DFT results

Task: estimate the PBEsol result for CdMgS2 [#8].
Answer: electron effective mass m* 0.20 m₀

Task: estimate the r2SCAN result for YFrS2 [#166].
Answer: calculated bandgap energy 2.52 eV

Q: What does r2SCAN give for a ruthenium dopant on an iron site (Ru_Fe) in FeNbY2Si2 [#115] (site fraction 1/4)?
A: The near-E_F spin polarization is -5.42 % and the maximum site-projected spin moment is 2.829 μ_B.

Task: estimate the PET-OMat-S (machine-learned potential) result for the (10-10) surface of MoNi5 [P-62m] (15.1 Å film).
Answer: γ_surf 2.44 J m⁻²

Task: estimate the vdW-DF2 result for a (0001) thin film of SnGa2Mn2 (roughly 15 angstroms thick, using the ordered phase's crystallographic axes, outermost gallium atoms replaced by cadmium).
Answer: net spin moment 0.93 μ_B/atom

Task: estimate the PBEsol result for a (100)-oriented surface of Bi2Ca3NaH [#71] (d_slab = 9.2 Å).
Answer: γ_surf 0.83 J m⁻²

Q: What does N12 give for the (100) surface of BeHg3S4 [I-42m] (5.6 Å film)?
A: The EA is 4.72 eV.

Q: What does r2SCAN give for a tin dopant on a bismuth site (Sn_Bi) (8-fold site) in Bi2RuO6 [#12] (site fraction 1/8)?
A: The density of states N(E) averaged over approximately E_F ± 0.4 eV is 0.327 states/eV per atom.